Task: estimate the r²SCAN+U result for A-site-ordered perovskite LaCu₃Fe₄O₁₂.
Answer: density 6.04 g/cm³ and energy above competing phases -3 meV/atom

Task: estimate the r2SCAN result for cubic Zr₂₆N₂₇ (Fm-3m, cubic).
Answer: density 7.05 g/cm³, energy above competing phases 8 meV/atom, cohesive energy 7.16 eV/atom and states at Fermi level 0.27 per eV per atom

Task: estimate the r²SCANh result for triclinic Mn₁₁GaGe₁₁O₃₃(BO₃) (P1, triclinic).
Answer: density 4.95 g/cm³ and energy above competing phases 26 meV/atom

Task: estimate the r2SCAN result for rhombohedral PrPaO₄ (R-3m, rhombohedral).
Answer: density 8.65 g/cm³ and energy above competing phases -210 meV/atom

Q: What does r²SCAN+U give for monoclinic RbSr₇Cu₄(AsO₄)₇(SO₄) (Pm, monoclinic)?
A: The density is 4.14 g/cm³.

Task: estimate the r2SCAN result for SmMgSb (I4/mmm).
Answer: density 6.33 g/cm³, energy above competing phases 46 meV/atom and states at Fermi level 0.33 per eV per atom

Q: What does r2SCAN give for orthorhombic Sc₃TaN₄ (Cmmm, orthorhombic)?
A: The density is 7.01 g/cm³, the energy above competing phases is 35 meV/atom, the cohesive energy is 6.90 eV/atom and the states at Fermi level is 0.21 per eV per atom.

Q: What does r²SCAN+rVV10 give for monoclinic Cd₅Al₄S₁₁ (C2, monoclinic)?
A: The density is 3.69 g/cm³, the energy above competing phases is 21 meV/atom and the cohesive energy is 3.80 eV/atom.